adsorbed CH3C(CH)NC(CH3)(O)O on Cu(111) was studied in r2SCAN+rVV10//rev-vdW-DF2 (remark: the same calculation in rev-vdW-DF2 missed its lab check), where its ΔE_form (ref. CH4(g), NH3(g), H2O(g), H2(g)) equals 7.09 eV.

the gas-phase dissociative ionization e⁻ + CoCp(CO)(N2) → CoCp(N2) + CO⁺ + 2 e⁻ was studied in B2GP-PLYP-D3(BJ)//ωB97X-D3(BJ) (remark: not checked against measurements; a ground state's spin is unsure), where its 0 K thermochemical threshold energy equals 16.01 eV.